Computed values

bare Pt(111), surface Pt atom (bonded to 2 H and 9 Pt; 0.1 Å above the adsorbate-free surface's top heavy atom; one of 2 alike) beside reacted Si2H6 (split into 2 × SiH (on Pt) and 4 × H (on Pt)), coverage 0.94 per nm² / r2SCAN+rVV10 (remark: other products may be lower) / smallest bond length d(Pt–H) 1.85 angstrom / max. Pt-H bond distance 1.87 angstrom / length of the shortest platinum–platinum bond 2.69 angstrom / maximum Pt–Pt bond length 2.87 angstrom